We ran r2SCAN ΔSCF on r2SCAN+rVV10 geometries on a surface Ge atom (bonded to 4 Ge; 2.0 Å below the surface's top heavy atom; one of 9 alike) of bare Ge(111), with adatoms and rest atoms (2×2) (remark: the real surface's full reconstruction is left out; a 3p hole stands in for the 3d one) and found that its EB(Ge 3d5/2) (E_vac = 0, calibrated to one experimental line) is 33.63 eV, its Ge 3d5/2 chemical shift referenced to the substrate's own Ge 3d5/2 line is -0.20 eV, its initial-state Ge 3d5/2 chemical shift referenced to the substrate signal is -0.19 eV and its Ge 3d5/2 core-level shift from the substrate line (final-state part only) is -0.01 eV.